First-principles data

crystal, system, theory, remark, result
the aqueous cleavage of the Si-Ge bond of SiHF2-GeH3 (a cluster model of SiGe) by OH⁻, "3 further explicit waters, etchant at 1 mol/L, associative path", PBE0-D3(BJ)/SMD//B3LYP-D4, this method missed its lab check, "Gibbs energy of the reactant complex relative to the separated reactants (25 °C) 36.2 kJ/mol; Gibbs energy of the first intermediate relative to the separated reactants (adduct, 25 °C) -49.8 kJ/mol; Gibbs energy of the second transition state relative to the separated reactants (Si-Ge breaks, 25 °C) -20.5 kJ/mol; Gibbs energy of the second intermediate relative to the separated reactants (with the bond broken and a new group on the center, 25 °C) -42.3 kJ/mol; Gibbs energy of the third transition state relative to the separated reactants (H transfer, 25 °C) -42.6 kJ/mol; Gibbs energy of the product complex relative to the separated reactants (25 °C) -135.8 kJ/mol"
"SiGe oxide etching by HF2⁻(aq) (cluster SiF3-OGe(OH)3, Si-O bond broken)", "1 M etchant, 3 more waters treated explicitly, associative channel", ωB97M-V/C-PCM//B3LYP-D4, this method missed its lab check, "Gibbs energy of the reactant complex relative to the separated reactants (25 °C) 4.2 kJ/mol; Gibbs energy of the first intermediate relative to the separated reactants (adduct, 25 °C) -32.7 kJ/mol; Gibbs energy of the second transition state relative to the separated reactants (Si-F forms and 4 H transfers, 25 °C) -5.9 kJ/mol; Gibbs energy of the second intermediate relative to the separated reactants (adduct, 25 °C) -52.1 kJ/mol; Gibbs energy of the third transition state relative to the separated reactants (Si-O breaks, 25 °C) -30.8 kJ/mol; Gibbs energy of the product complex relative to the separated reactants (25 °C) -48.9 kJ/mol"
Si-Si bond cleavage in Si(SiH3)(OH)2-SiH3 (a cluster model of silicon) by H2F3⁻ in aqueous solution, "1 M etchant, 3 more waters treated explicitly, associative channel", ωB97M-V/C-PCM//B3LYP-D4, this method missed its lab check, "Gibbs energy of the reactant complex relative to the separated reactants (25 °C) 15.7 kJ/mol; Gibbs energy of the first transition state relative to the separated reactants (Si-F forms and 3 H transfers, 25 °C) 51.4 kJ/mol; Gibbs energy of the intermediate relative to the separated reactants (adduct, 25 °C) 34.3 kJ/mol; Gibbs energy of the second transition state relative to the separated reactants (Si-Si breaks and 4 H transfers, 25 °C) 51.4 kJ/mol; Gibbs energy of the product complex relative to the separated reactants (25 °C) -118.5 kJ/mol"
the aqueous cleavage of the Sn-O bond of Sn(OH)2F-OSn(OH)3 (a cluster model of SnO2) by F⁻, "3 further explicit waters, etchant at 1 mol/L, a path on which the metal first binds the new group", r2SCAN-D4/SMD//B3LYP-D4, "this method missed its lab check; includes the metal's uptake of water; the metal may hold too few waters; forms with a further bridge, which can be much lower, were left out", "Gibbs energy of the reactant complex relative to the separated reactants (25 °C) -107.4 kJ/mol; Gibbs energy of the first transition state relative to the separated reactants (Sn-F forms, 25 °C) -93.2 kJ/mol; Gibbs energy of the intermediate relative to the separated reactants (with the bond whole and a new group other than water on the metal, 25 °C) -156.1 kJ/mol; Gibbs energy of the second transition state relative to the separated reactants (Sn-O breaks, 25 °C) -100.5 kJ/mol; Gibbs energy of the product complex relative to the separated reactants (25 °C) -114.2 kJ/mol"
cleavage of the Si–O bond in Si(OH)F2-OH by aqueous HF2⁻, "1 M etchant, 3 more waters treated explicitly, associative channel", r2SCAN-D4/SMD//B3LYP-D4, this method missed its lab check, "Gibbs energy of the reactant complex relative to the separated reactants (25 °C) -6.7 kJ/mol; Gibbs energy of the first transition state relative to the separated reactants (Si-F forms, 25 °C) 11.6 kJ/mol; Gibbs energy of the first intermediate relative to the separated reactants (adduct, 25 °C) -13.0 kJ/mol; Gibbs energy of the second transition state relative to the separated reactants (Si-O forms and H transfer, 25 °C) 20.8 kJ/mol; Gibbs energy of the second intermediate relative to the separated reactants (adduct, 25 °C) 7.8 kJ/mol; Gibbs energy of the third transition state relative to the separated reactants (Si-O breaks and H transfer, 25 °C) 20.8 kJ/mol"
"Y-O bond breaking by H2O2(aq), without O-O scission, in Y2O3 modeled as an YF2(H2O)-OY(OH)2(H2O) cluster", "extra explicit waters: 3, etchant: 1 M, path: new group binds to the metal first", LC-ωPBE-D3(BJ)/SMD//B3LYP-D4, "this method missed its lab check; includes the metal's uptake of water; the metal may hold too few waters; forms with a further bridge, which can be much lower, were left out", "Gibbs energy of the reactant complex relative to the separated reactants (25 °C) -50.7 kJ/mol; Gibbs energy of the first transition state relative to the separated reactants (Y-O forms and H transfer, 25 °C) -40.0 kJ/mol; Gibbs energy of the intermediate relative to the separated reactants (with the bond whole and a new group other than water on the metal, 25 °C) -81.1 kJ/mol; Gibbs energy of the second transition state relative to the separated reactants (Y-O forms and Y-O breaks, 25 °C) -44.1 kJ/mol; Gibbs energy of the product complex relative to the separated reactants (25 °C) -43.0 kJ/mol"
the aqueous cleavage of the Si-N bond of Si(NH2)(OH)2-NH2 (a cluster model of silicon nitride) by OH⁻, "3 further explicit waters, etchant at 1 mol/L, associative path", LC-ωPBE-D3(BJ)/SMD//B3LYP-D4, this method missed its lab check, "Gibbs energy of the reactant complex relative to the separated reactants (25 °C) 5.4 kJ/mol; Gibbs energy of the first transition state relative to the separated reactants (Si-O forms and H transfer, 25 °C) 54.3 kJ/mol; Gibbs energy of the first intermediate relative to the separated reactants (adduct, 25 °C) 29.8 kJ/mol; Gibbs energy of the second transition state relative to the separated reactants (H transfer, 25 °C) 39.0 kJ/mol; Gibbs energy of the second intermediate relative to the separated reactants (adduct, 25 °C) 14.6 kJ/mol; Gibbs energy of the third transition state relative to the separated reactants (H transfer, 25 °C) 20.6 kJ/mol"
aqueous cleavage of the Si-O bond of Si(OSi(OH)3)2F-OSi(OH)3 (a cluster model of SiO2) by F⁻, "1 M etchant, 3 more waters treated explicitly, associative channel", r2SCAN-D4/SMD//B3LYP-D4, this method missed its lab check, "Gibbs energy of the reactant complex relative to the separated reactants (25 °C) -30.1 kJ/mol; Gibbs energy of the intermediate relative to the separated reactants (adduct, 25 °C) 6.4 kJ/mol; Gibbs energy of the second transition state relative to the separated reactants (Si-O breaks, 25 °C) 43.0 kJ/mol; Gibbs energy of the product complex relative to the separated reactants (25 °C) 12.0 kJ/mol"
aqueous oxidation of the Si-Si bond of SiH3-SiH3 (a cluster model of silicon) by H2O2 with H3O⁺, "3 extra explicit H2O, preassociated etchant at 1 mol/L, concerted oxidation", r2SCAN-D4/SMD//B3LYP-D4, this method missed its lab check, "Gibbs energy of the reactant complex relative to the separated reactants (25 °C) 27.8 kJ/mol; Gibbs energy of the transition state relative to the separated reactants (2 Si-O bonds form, Si-Si breaks, O-O breaks and 3 H transfers, 25 °C) 82.5 kJ/mol; Gibbs energy of the product complex relative to the separated reactants (25 °C) -476.8 kJ/mol"
"aqueous Ge(SiH3)(OH)2-SiH3 + HF + H3O⁺ reaction (Ge–Si cleavage, SiGe cluster model)", "associative reaction path, 1 M etchant as a preformed complex, 3 added explicit waters", LC-ωPBE-D3(BJ)/SMD//B3LYP-D4, this method missed its lab check, "Gibbs energy of the reactant complex relative to the separated reactants (25 °C) 8.2 kJ/mol; Gibbs energy of the first transition state relative to the separated reactants (Ge-F forms and H transfer, 25 °C) 17.0 kJ/mol; Gibbs energy of the first intermediate relative to the separated reactants (adduct, 25 °C) 6.1 kJ/mol; Gibbs energy of the second intermediate relative to the separated reactants (with the bond broken and a new group on the center, 25 °C) 175.1 kJ/mol; Gibbs energy of the product complex relative to the separated reactants (25 °C) -20.0 kJ/mol"
Si–O bond cleavage in SiF3-OAs(OH)2 (a cluster model of As-doped oxide) by HF2⁻ in aqueous solution, "1 M etchant, 3 more waters treated explicitly, associative channel", ωB97M-V/SMD//B3LYP-D4, this method missed its lab check, "Gibbs energy of the reactant complex relative to the separated reactants (25 °C) 17.4 kJ/mol; Gibbs energy of the first transition state relative to the separated reactants (Si-O forms and H transfer, 25 °C) 18.8 kJ/mol; Gibbs energy of the first intermediate relative to the separated reactants (adduct, 25 °C) 8.1 kJ/mol; Gibbs energy of the second transition state relative to the separated reactants (Si-F forms and H transfer, 25 °C) 29.9 kJ/mol; Gibbs energy of the second intermediate relative to the separated reactants (adduct, 25 °C) -20.2 kJ/mol; Gibbs energy of the third transition state relative to the separated reactants (Si-O breaks, 25 °C) 0.5 kJ/mol"
Si-C cleavage by HF2⁻(aq) in Si(OH)3-CH2SiH3 (cluster model for SiC or SiCO), "1 M etchant, 4 more waters treated explicitly, associative channel", ωB97M-V/SMD//B3LYP-D4, this method missed its lab check, "Gibbs energy of the reactant complex relative to the separated reactants (25 °C) 6.4 kJ/mol; Gibbs energy of the first transition state relative to the separated reactants (Si-F forms, 25 °C) 60.2 kJ/mol; Gibbs energy of the intermediate relative to the separated reactants (adduct, 25 °C) 34.9 kJ/mol; Gibbs energy of the second transition state relative to the separated reactants (Si-C breaks and 3 H transfers, 25 °C) 142.9 kJ/mol; Gibbs energy of the product complex relative to the separated reactants (25 °C) -76.5 kJ/mol"
acid attack by aqueous H3O⁺ on the silicon nitride model cluster SiF3-NH2 with hydrolysis of its Si–N bond, "1 M etchant, 3 more waters treated explicitly, associative channel", LC-ωPBE-D3(BJ)/SMD//B3LYP-D4, "this method missed its lab check; probably too high, as the hydronium must stay beside the bond", "Gibbs energy of the reactant complex relative to the separated reactants (25 °C) 40.5 kJ/mol; Gibbs energy of the first transition state relative to the separated reactants (Si-O forms and H transfer, 25 °C) 57.3 kJ/mol; Gibbs energy of the first intermediate relative to the separated reactants (adduct, 25 °C) 37.9 kJ/mol; Gibbs energy of the second intermediate relative to the separated reactants (adduct, 25 °C) -14.9 kJ/mol; Gibbs energy of the third intermediate relative to the separated reactants (adduct, 25 °C) -28.8 kJ/mol; Gibbs energy of the fourth transition state relative to the separated reactants (Si-N breaks and 3 H transfers, 25 °C) 25.8 kJ/mol"
the aqueous oxidation of the Si-Ge bond of Si(OSiH3)3-GeH3 (a cluster model of SiGe under its native oxide) by peracetic acid, "3 further explicit waters, etchant at 1 mol/L, multistep oxidation", LC-ωPBE-D3(BJ)/SMD//B3LYP-D4, this method missed its lab check, "Gibbs energy of the reactant complex relative to the separated reactants (25 °C) 24.1 kJ/mol; Gibbs energy of the intermediate relative to the separated reactants (adduct, 25 °C) 80.1 kJ/mol; Gibbs energy of the second transition state relative to the separated reactants (Ge-O forms, Si-Ge breaks, O-O breaks and 2 H transfers, 25 °C) 100.4 kJ/mol; Gibbs energy of the product complex relative to the separated reactants (25 °C) -452.0 kJ/mol"
OH⁻-mediated Si–O bond scission in the SiO2 model cluster SiF3-OSi(OH)2F in water, "1 M etchant, 3 more waters treated explicitly, associative channel", LC-ωPBE-D3(BJ)/SMD//B3LYP-D4, this method missed its lab check, "Gibbs energy of the reactant complex relative to the separated reactants (25 °C) -27.9 kJ/mol; Gibbs energy of the first intermediate relative to the separated reactants (adduct, 25 °C) -33.9 kJ/mol; Gibbs energy of the second transition state relative to the separated reactants (2 H transfers, 25 °C) -37.6 kJ/mol; Gibbs energy of the second intermediate relative to the separated reactants (adduct, 25 °C) -93.6 kJ/mol; Gibbs energy of the third transition state relative to the separated reactants (Si-O forms, 25 °C) -51.8 kJ/mol; Gibbs energy of the third intermediate relative to the separated reactants (adduct, 25 °C) -64.6 kJ/mol"
"aqueous cleavage of the Zn-O bond of Zn(OH)(H2O)2-OSn(OH)3 (a cluster model of an oxide of In, Ga, Zn or Sn, such as IGZO or ITO) by water", "neat H₂O, hydrolytic route, 3 added explicit H₂O", PBE0-D3(BJ)/SMD//B3LYP-D4, "this method missed its lab check; includes the metal's uptake of water; the metal may hold too few waters; forms with a further bridge, which can be much lower, were left out", "Gibbs energy of the reactant complex relative to the separated reactants (25 °C) -71.6 kJ/mol; Gibbs energy of the transition state relative to the separated reactants (Zn-O breaks, 25 °C) -42.1 kJ/mol; Gibbs energy of the product complex relative to the separated reactants (25 °C) -62.8 kJ/mol"
"breaking of the Si-Ge bond in a cluster model of SiGe, SiH2F-GeH3, on reaction with HF in the aqueous phase", "1 M etchant, 3 more waters treated explicitly, associative channel", DLPNO-CCSD(T)/CBS//B3LYP-D4 plus ωB97M-V/SMD solvation, this method missed its lab check, "Gibbs energy of the reactant complex relative to the separated reactants (25 °C) 31.5 kJ/mol; Gibbs energy of the first transition state relative to the separated reactants (Si-F forms and H transfer, 25 °C) 42.4 kJ/mol; Gibbs energy of the first intermediate relative to the separated reactants (adduct, 25 °C) 38.0 kJ/mol; Gibbs energy of the second transition state relative to the separated reactants (Si-Ge breaks, 25 °C) 78.1 kJ/mol; Gibbs energy of the second intermediate relative to the separated reactants (with the bond broken and a new group on the center, 25 °C) 56.1 kJ/mol; Gibbs energy of the third transition state relative to the separated reactants (2 H transfers, 25 °C) 67.8 kJ/mol"
the aqueous cleavage of the Si-O bond of Si(CH2SiH3)(OH)2-OSiH3 (a cluster model of a low-k film or a silane's monolayer) by F⁻, "3 further explicit waters, etchant at 1 mol/L, associative path", PBE0-D3(BJ)/SMD//B3LYP-D4, this method missed its lab check, "Gibbs energy of the reactant complex relative to the separated reactants (25 °C) 15.2 kJ/mol; Gibbs energy of the first transition state relative to the separated reactants (Si-F forms, 25 °C) 51.4 kJ/mol; Gibbs energy of the intermediate relative to the separated reactants (adduct, 25 °C) 44.9 kJ/mol; Gibbs energy of the second transition state relative to the separated reactants (Si-O breaks, 25 °C) 68.7 kJ/mol; Gibbs energy of the product complex relative to the separated reactants (25 °C) 30.8 kJ/mol"
aqueous cleavage of the Si-O bond of Si(OH)3-OAl(OH)3⁻ (a cluster model of a silicate of Al) by acid hydrolysis with H3O⁺, "1 M etchant, 3 more waters treated explicitly, associative channel", ωB97M-V/SMD//B3LYP-D4, "this method missed its lab check; includes the metal's uptake of water; the metal may hold too few waters; forms with a further bridge, which can be much lower, were left out", "Gibbs energy of the reactant complex relative to the separated reactants (25 °C) -22.1 kJ/mol; Gibbs energy of the first intermediate relative to the separated reactants (adduct, 25 °C) 45.7 kJ/mol; Gibbs energy of the second transition state relative to the separated reactants (2 H transfers, 25 °C) 63.6 kJ/mol; Gibbs energy of the second intermediate relative to the separated reactants (adduct, 25 °C) 50.5 kJ/mol; Gibbs energy of the product complex relative to the separated reactants (25 °C) 5.9 kJ/mol"
the aqueous cleavage of the Si-O bond of Si(OH)2F-OH by HF2⁻, "3 further explicit waters, etchant at 1 mol/L, associative path", ωB97M-V/C-PCM//B3LYP-D4, this method missed its lab check, "Gibbs energy of the reactant complex relative to the separated reactants (25 °C) 2.0 kJ/mol; Gibbs energy of the first transition state relative to the separated reactants (Si-F forms and H transfer, 25 °C) 32.5 kJ/mol; Gibbs energy of the first intermediate relative to the separated reactants (adduct, 25 °C) 5.5 kJ/mol; Gibbs energy of the second transition state relative to the separated reactants (2 H transfers, 25 °C) 26.8 kJ/mol; Gibbs energy of the second intermediate relative to the separated reactants (adduct, 25 °C) 19.5 kJ/mol; Gibbs energy of the third transition state relative to the separated reactants (Si-O breaks, 25 °C) 22.6 kJ/mol"
OH⁻-mediated Si–N bond scission in the SiBN model cluster Si(OH)3-NHBH2 in water, "1 M etchant, 3 more waters treated explicitly, associative channel", r2SCAN-D4/SMD//B3LYP-D4, this method missed its lab check, "Gibbs energy of the reactant complex relative to the separated reactants (25 °C) -19.4 kJ/mol; Gibbs energy of the first transition state relative to the separated reactants (Si-O forms, 25 °C) 39.8 kJ/mol; Gibbs energy of the intermediate relative to the separated reactants (adduct, 25 °C) 12.9 kJ/mol; Gibbs energy of the second transition state relative to the separated reactants (Si-N breaks and H transfer, 25 °C) 53.9 kJ/mol; Gibbs energy of the product complex relative to the separated reactants (25 °C) -61.3 kJ/mol"
aqueous silicon nitride etch step in which water breaks the Si-N bond of the model cluster Si(NHSiH3)3-NH2 with the help of ethylene diamine, "1 M etchant, 3 more waters treated explicitly, associative channel", PBE0-D3(BJ)/SMD//B3LYP-D4, this method missed its lab check, "Gibbs energy of the reactant complex relative to the separated reactants (25 °C) 15.0 kJ/mol; Gibbs energy of the first transition state relative to the separated reactants (Si-O forms and H transfer, 25 °C) 57.8 kJ/mol; Gibbs energy of the first intermediate relative to the separated reactants (adduct, 25 °C) 50.7 kJ/mol; Gibbs energy of the second transition state relative to the separated reactants (H transfer, 25 °C) 52.6 kJ/mol; Gibbs energy of the second intermediate relative to the separated reactants (adduct, 25 °C) 17.1 kJ/mol; Gibbs energy of the product complex relative to the separated reactants (25 °C) -45.4 kJ/mol"
oxidation of the Si–C bond in low-k OSG (modeled as a SiF3-CH3 cluster) by H2SO5 in water, "3 additional explicit water molecules, 1 M preassociated etchant, stepwise oxidation", ωB97M-V/SMD//B3LYP-D4, this method missed its lab check, "Gibbs energy of the reactant complex relative to the separated reactants (25 °C) 27.5 kJ/mol; Gibbs energy of the intermediate relative to the separated reactants (adduct, 25 °C) 78.3 kJ/mol; Gibbs energy of the product complex relative to the separated reactants (25 °C) -297.8 kJ/mol"
HF2⁻-induced Si–H bond rupture in SiH(SiH3)2-H (a molecular model of silicon) in aqueous media, "1 M etchant, 3 more waters treated explicitly, associative channel", ωB97M-V/SMD//B3LYP-D4, this method missed its lab check, "Gibbs energy of the reactant complex relative to the separated reactants (25 °C) 30.0 kJ/mol; Gibbs energy of the first transition state relative to the separated reactants (Si-F forms and 2 H transfers, 25 °C) 70.8 kJ/mol; Gibbs energy of the intermediate relative to the separated reactants (adduct, 25 °C) 63.9 kJ/mol; Gibbs energy of the second transition state relative to the separated reactants (Si-H breaks and H transfer, 25 °C) 76.8 kJ/mol; Gibbs energy of the product complex relative to the separated reactants (25 °C) -45.0 kJ/mol"